Calculated properties

Q: What does r2SCAN give for Sc8Ge3Se4S [R-3m]?
A: The ΔH_f is -1.59 eV per atom.

Task: estimate the r2SCAN result for HfZr₂TaN [P4/mmm].
Answer: ΔH_f -0.74 eV per atom

Q: What does r²SCAN+U give for Gd₄Fe₄O₁₁ [P1]?
A: The ΔH_f is -2.71 eV per atom.

Task: estimate the r²SCAN+U result for SrSnVO₅ [C2/c].
Answer: ΔH_f -2.54 eV per atom

Q: What does r²SCAN+U give for PuTi2O6 [C2/m]?
A: The ΔH_f is -3.40 eV per atom.

Task: estimate the r²SCAN+rVV10 result for CsTlRuCl₆ [P312].
Answer: ΔH_f -1.23 eV per atom

Task: estimate the r²SCAN+rVV10 result for CsRb₂H₃ [P3̄m1].
Answer: ΔH_f -0.28 eV per atom

Task: estimate the r²SCAN+rVV10 result for Li₃Cr₂UTe₆ [C2/m].
Answer: ΔH_f -0.84 eV per atom

Q: What does r2SCAN give for La2AgMnSe5 [Cmcm]?
A: The ΔH_f is -1.49 eV per atom.

Task: estimate the r2SCAN result for SrGeO₃ [P2₁2₁2₁].
Answer: ΔH_f -2.48 eV per atom

Q: What does r2SCAN give for Y₃Fe₄Ge₄ [C2/m]?
A: The ΔH_f is -0.52 eV per atom.

Task: estimate the r2SCAN result for Ti₃Ru₄Al [I4/mmm].
Answer: ΔH_f -0.86 eV per atom

Q: What does r2SCAN give for Sc₃Zr₂Al₃ [Immm]?
A: The ΔH_f is -0.37 eV per atom.

Task: estimate the r2SCAN result for Rb₃P₆N₁₁ [P4₁32].
Answer: ΔH_f -0.76 eV per atom

Task: estimate the r2SCAN result for Ca₂RhN₂ [I4/mmm].
Answer: ΔH_f -0.72 eV per atom

Q: What does r2SCAN give for Ba₂Au₄Ga₃Ge [P4̄m2]?
A: The ΔH_f is -0.60 eV per atom.